GGA-PBE gives the Cu3Sc(100) surface (I4/mmm, #139) (7.9 Å slab) a density of states within about 0.2 eV of the Fermi level of 0.619 states/eV per atom.
rVV10 predicts that a sheet of brucite (H2MgO2) (number of layers: 2) has an ionization energy of 4.64 eV.
LDA gives a sheet of AlSe (C2/m, #12) (number of layers: 2) an ionization energy of 5.17 eV.
PET-OMat-S (machine-learned potential) gives Mg3CaLiB3N6 (R-3m, #166) a formation energy of -0.93 eV per atom.
MACE-MPA-0 (machine-learned potential) gives HfCdO3 (R32, #155) a bulk modulus of 129 GPa.
r²SCAN+D4 predicts that the ThBaTe4(110) surface (C2/m, #12) (17.1 Å slab) has an ionization energy of 4.73 eV.
GGA-PBE predicts that bismuth on the antimony site (Bi(Sb)) in AgLi2Sb (Cmcm, #63) (1 out of 8) has a substitution energy of 0.34 eV.
r²SCAN predicts that the CrCuS2(11-20) surface (R3m, #160) (5.2 Å slab) has a magnetic moment of 0.75 μB per atom.
GGA-PBEsol gives a neutral Sb vacancy in Al2AsSb (P-4m2) (32-atom cell, from the pure elements) a formation energy of 2.78 eV.
LDA predicts that Sn3GeSi2N8 (Pm) (remark: doubtful: it includes the strain energy of another functional's geometry) has a formation energy of -0.42 eV per atom.
PET-OMat-S (machine-learned potential) predicts that the (11-20) surface of ZnFeTe2 (P-3m1) (4.2 Å film) has a surface energy of -0.01 J/m².
AM05 gives the PbGe(110) surface (F-43m, #216) (13.7 Å slab) (remark: doubtful) a density of states within about 0.2 eV of the Fermi level of 0.199 states/eV per atom.